Simulation summary

Formula; Space group; Case; Method; Remark; Result
N3Sc3Ti; Cm, No. 8; spin-orbit: if heavy; anisotropic Eliashberg theory in r2SCAN; -; anisotropic Eliashberg Tc (r2SCAN, with any spin-orbit correction) 2.3 K
CaGeTe2; R-3m, No. 166; -; r2SCAN+rVV10; without LO-TO splitting; highest-frequency Γ mode without LO–TO splitting 199 1/cm
B4O9Sc2; C2, No. 5; -; HSE06; -; computed direct gap Eg^dir 6.18 eV
Ta2NbB2; P4/mbm; (211) surface; r2SCAN; -; E_vac − EF 4.0 eV
MoO6RbSb; Ima2, No. 46; -; r2SCAN; -; cell volume per atom 15 Å3/atom
TaPt2; Immm; (051) surface; r2SCAN; -; surface energy γ 2.5 J/m^2
AlCu2GaSe4; I-4, No. 82; carriers: electrons; a model fitted to full electron-phonon transport (PBEsol, on bands fitted to HSE06's); -; maximum n-type power factor (direction-averaged, from a model fitted to full matrix elements) 11 μW/(cm K²)
γ-Ni2O4Si; -; temperature: 300; Boltzmann equation in PET-OMat, on a structure that the potential relaxed and DFT didn't; without scattering by spins; "lattice thermal conductivity along the b axis at room temperature from the Boltzmann transport equation with a machine-learning potential 24.73 W/(m K); lattice thermal conductivity along the c axis at room temperature (BTE, MLIP) 24.73 W/(m K)"